First-principles data

Crystal & Space group & Case & experiment & Theory & Result \\
\hline
hcp Ag & - & - & Ag (Fm-3m): longitudinal speed of sound = 3.6 km/s (approximate), transverse speed of sound = 1610 m/s (298 K), Debye temperature = 225 K (bulk); Ag (fcc, Fm-3m): Poisson's ratio = 0.367 & DFT-r2SCAN & elastic stiffness constant C$_{33}$ 166.7 GPa; elastic stiffness constant C$_{44}$ 25.70 GPa; ν$_{VRH}$ 0.367; longitudinal sound speed in the polycrystalline material 3.709 km s⁻¹; v$_{t}$ (polycrystal) 1.699 km s⁻¹; Debye temperature from elastic constants 220.3 K \\
γ-TiAl & - & - & TiAl (γ, P4/mmm): Poisson's ratio = 0.238 & BEEF-vdW & elastic stiffness constant C$_{33}$ 170.2 GPa; elastic stiffness constant C$_{44}$ 115.0 GPa; ν$_{VRH}$ 0.247; longitudinal sound speed in the polycrystalline material 7.375 km s⁻¹; v$_{t}$ (polycrystal) 4.276 km s⁻¹; Debye temperature from elastic constants 558.8 K \\
ZrSe2 & R3m & - & - & optB88-vdW & elastic stiffness constant C$_{33}$ 35.55 GPa; elastic stiffness constant C$_{44}$ 5.93 GPa; ν$_{VRH}$ 0.296 \\
NiAs-type AlP & P63/mmc & - & AlP (F-43m): Debye temperature = 687 K (300 K) & DFT-r2SCAN & elastic stiffness constant C$_{33}$ 226.6 GPa; elastic stiffness constant C$_{44}$ 41.42 GPa; ν$_{VRH}$ 0.290; longitudinal sound speed in the polycrystalline material 7.900 km s⁻¹; v$_{t}$ (polycrystal) 4.293 km s⁻¹; Debye temperature from elastic constants 566.0 K \\
hexagonal NbB$_{2}$ & - & - & Debye temperature = 606 K (calorimetric, low temperature, acoustic modes only convention, low-temperature heat capacity) & BEEF-vdW & elastic stiffness constant C$_{33}$ 433.2 GPa; elastic stiffness constant C$_{44}$ 222.1 GPa; ν$_{VRH}$ 0.209; longitudinal sound speed in the polycrystalline material 9.092 km s⁻¹; v$_{t}$ (polycrystal) 5.513 km s⁻¹; Debye temperature from elastic constants 863.4 K \\
CsScO$_{2}$ & R-3m & - & - & DFT-PBEsol & elastic stiffness constant C$_{33}$ 207.9 GPa; elastic stiffness constant C$_{44}$ 33.98 GPa; highest Γ-point phonon frequency of the simulation cell 496.4 cm^-1; ν$_{VRH}$ 0.263; longitudinal sound speed in the polycrystalline material 5.690 km s⁻¹; v$_{t}$ (polycrystal) 3.226 km s⁻¹ \\
bct Sn & I4/mmm & - & Sn (tetragonal, I41/amd): Poisson's ratio = 0.33 (298 K) & DFT-r2SCAN & elastic stiffness constant C$_{33}$ 66.39 GPa; elastic stiffness constant C$_{44}$ 9.50 GPa; ν$_{VRH}$ 0.400 \\
CsZnP & P6$_{3}$/mmc & - & - & DFT-r2SCAN & elastic stiffness constant C$_{33}$ 67.42 GPa; elastic stiffness constant C$_{44}$ 16.77 GPa; highest Γ-point phonon frequency of the simulation cell 314.0 cm^-1; ν$_{VRH}$ 0.220; longitudinal sound speed in the polycrystalline material 4.081 km s⁻¹; v$_{t}$ (polycrystal) 2.446 km s⁻¹ \\
Rb$_{2}$SrCaP$_{2}$ & P-4m2 & - & - & DFT-r2SCAN & elastic stiffness constant C$_{33}$ 38.66 GPa; elastic stiffness constant C$_{44}$ 5.24 GPa; ν$_{VRH}$ 0.307; longitudinal sound speed in the polycrystalline material 3.610 km s⁻¹; v$_{t}$ (polycrystal) 1.906 km s⁻¹; Debye temperature from elastic constants 193.6 K \\
MoSi2-type Au2Al & I4/mmm & - & - & DFT-HSE06 & elastic stiffness constant C$_{33}$ 210.0 GPa; elastic stiffness constant C$_{44}$ 48.93 GPa; ν$_{VRH}$ 0.398; longitudinal sound speed in the polycrystalline material 3.627 km s⁻¹; v$_{t}$ (polycrystal) 1.496 km s⁻¹; Debye temperature from elastic constants 198.4 K \\
Ta$_{2}$Zr$_{2}$In$_{2}$AlGa & P4mm & superlattice with a 1 + 1 repeat & - & DFT-HSE06 & elastic stiffness constant C$_{33}$ 208.1 GPa; elastic stiffness constant C$_{44}$ 90.59 GPa; ν$_{VRH}$ 0.287; longitudinal sound speed in the polycrystalline material 4.723 km s⁻¹; v$_{t}$ (polycrystal) 2.582 km s⁻¹; Debye temperature from elastic constants 321.2 K \\
NbSeS & R3m & superlattice with a 1 + 1 repeat & - & HSE06+D3(BJ) & elastic stiffness constant C$_{33}$ 84.53 GPa; elastic stiffness constant C$_{44}$ 20.63 GPa; ν$_{VRH}$ 0.233 \\
Ca$_{2}$Sn$_{2}$AsP & P4mm & - & - & DFT-PBEsol & elastic stiffness constant C$_{33}$ 102.3 GPa; elastic stiffness constant C$_{44}$ 21.78 GPa; ν$_{VRH}$ 0.259; longitudinal sound speed in the polycrystalline material 4.325 km s⁻¹; v$_{t}$ (polycrystal) 2.465 km s⁻¹; Debye temperature from elastic constants 276.7 K \\
Ca$_{2}$MgBeSb$_{2}$H$_{2}$ & P3m1 & superlattice with a 1 + 1 repeat & - & DFT-PBEsol & elastic stiffness constant C$_{33}$ 52.78 GPa; elastic stiffness constant C$_{44}$ 30.74 GPa; ν$_{VRH}$ 0.251; longitudinal sound speed in the polycrystalline material 4.539 km s⁻¹; v$_{t}$ (polycrystal) 2.617 km s⁻¹; Debye temperature from elastic constants 323.5 K \\
α-Ta$_{2}$C & - & - & - & HSEsol & elastic stiffness constant C$_{33}$ 562.8 GPa; elastic stiffness constant C$_{44}$ 150.1 GPa; ν$_{VRH}$ 0.269; longitudinal sound speed in the polycrystalline material 5.729 km s⁻¹; v$_{t}$ (polycrystal) 3.221 km s⁻¹; Debye temperature from elastic constants 447.9 K \\
3R-NbSe2 & R3m & - & - & r2SCAN+D3(BJ) & elastic stiffness constant C$_{33}$ 49.15 GPa; elastic stiffness constant C$_{44}$ 11.68 GPa; ν$_{VRH}$ 0.256 \\